Calculated properties

- V2Ru3 (I4/mmm): r²SCAN resistivity times mean free path along worst axis 28.7 ×10⁻¹⁶ Ω m²
- YScAg4 (Cmmm): r²SCAN resistivity times mean free path along worst axis 20.5 ×10⁻¹⁶ Ω m²
- La3PdSi3 (Imm2): r²SCAN resistivity times mean free path along worst axis 157 ×10⁻¹⁶ Ω m², spin polarisation of current 5 %
- Hf3Ti3CoTe2 (P-62m): r²SCAN resistivity times mean free path along worst axis 87.6 ×10⁻¹⁶ Ω m²